DFT results

- Sc3GaO6 (R-3): SevenNet-l3i5+D3(BJ) (machine-learned potential) mean atomic volume 11.5 Å³/atom